First-principles data

wurtzite ZnO in P63mc, vacancy of Zn, charge -1, spin 1/2, about Cs symmetry, nucleus: Zn with 4 O at 1.94 to 2.00 Å, 2.0 Å from the atom with the most spin, mean of 2 alike | DD-PBE0 on HSE06 geometries | C_Q(⁶⁷Zn): 17.0 MHz | Voronoi spin population of the atom: 0.005 electrons
monoclinic InGaZnO4 in P2/m, no. 10, Si–Li defect pair (Si_Ga–Li_Zn), Ga and Zn ordered in rows, charge +1, spin 1/2, about C1 symmetry, nucleus: Zn with 4 O at 1.97 to 2.03 Å, 2.03 Å from the atom with the most spin | r²SCAN on HSE06 geometries | C_Q(⁶⁷Zn): 12.2 MHz | Voronoi spin population of the atom: 0.003 electrons